When Ta2Mo3 in #166 is calculated with WC, the calculated band-gap energy is 0.00 eV.
When Rb2AuAs in #63 is calculated with r2SCAN+rVV10, the effective mass of electrons is 0.34 mₑ.